DFT results

Crystal, System, Method, Remark, Result
bare Ru(0001), "(cyclopentadienyl)tris(dimethylamido)hafnium adsorbed on a full inhibitor layer of ethanethiol (bound by EtSH → C2H5S* + ½ H2; 6.3 per nm²), less one molecule per cell,, 1.57 nm² cell, gas at 10 Pa", transition-state theory on optB88-vdW//r²SCAN+rVV10, not checked against measurements; with estimated vibrations, "log10 of the equilibrium fractional coverage by the intact molecule at 250 °C, ignoring reactions -8.0"
TiN(001)/monoclinic HfO₂(010)/TiN(001) capacitor, O atom (bonded to 2 Hf at 1.96 to 1.99 Å and 1 Ti at 2.06 Å; 2.0 Å into the monoclinic HfO2(010) from the electrode's outer plane) in a stack, DFT (r2SCAN), "one small model of the interface; the stack has a lower, rebuilt form", ground-state Bader charge of O -1.31 e; occupancy gain of the atom carrying the core hole (states within about ±1 eV of EF) -0.01
gas-phase dissociative electron attachment e⁻ + Ru(EtCp)Me(CO) → Ru(EtCp)(CO) + CH3⁻, -, B2GP-PLYP-D3(BJ)//ωB97X-D3(BJ), not checked against measurements, 0 K thermochemical threshold energy 2.66 eV
gas-phase dissociation iPrNH2 → NHiPr + H, parent molecule: isopropylamine, r²SCAN-D4//ωB97X-D3(BJ), not checked against measurements, D_0 4.02 eV
amorphous sp²-bonded BN, "one Ar atom, at one cell's bottleneck, centred 2.09 Å from the nearest atom of the undisturbed glass, closest contact Ar to B 2.32 Å", rev-vdW-DF2 on r²SCAN+rVV10 geometries, "not checked against measurements; the glass is a bond-switching model; bonds of the glass change; counted from a lower form of the glass; one of the path's saddles is unconfirmed, so the barrier may be too low", "overall permeation barrier along the optimal minimum-energy path (MEP) through the glass, referenced to the isolated gas species 4.13 eV; percolation barrier for diffusion through the glass, measured from the deepest site 4.38 eV"
"GaN (wurtzite), La content 8.33% of cation sites", "(0001) film at -2% biaxial strain, one quasi-random Ga44La4N48 cell", DFT (LDA), not checked against measurements, a 3.158 Å; lattice parameter c 5.276 Å
Si₃N₄ in the amorphous state, "reaction Si-N + H2 → Si-H + H-N of one molecule with one Si-N bond, at one 1.66 Å bond picked for a low transition state and for a low product, with the attacked Si bonded to 4 N, and the leaving N to 2 Si at an angle of 113° to the bond, with the molecule beside it, before it reacts", r²SCAN+rVV10, a learned potential made the glass, r(Si_attacked–N_leaving) 1.68 Å; Si···H separation of the attacked centre and the guest molecule's attacking atom 2.01 Å; distance between the molecule's attacking and transferred hydrogen atoms 0.76 Å; internuclear distance r from the migrating H to the leaving-group N 1.79 Å
amorphous phase of InGaZnO₄ (270 K/ps quench), "O atom (bonded to 2 Ga and 1 Zn; 2.86 Å from the defect) at an O vacancy holding one H (charge +1; as H on metal; the missing O was bonded to 2 In and 2 Zn; nearest metals Zn at 1.8 Å, Zn at 1.8 Å, In at 2.6 Å, In at 2.7 Å and Ga at 2.8 Å)", DFT (r2SCAN), "not checked against measurements; a learned potential made the glass; without the cell's charged background, about 0.2 eV higher per unit of positive charge; with the core hole its sign may differ", initial-state ΔBE(O 1s) vs. the O mean in the defect-free film -0.58 eV; initial-state O 1s core-level binding energy shift relative to the same atom in the defect-free structure 0.00 eV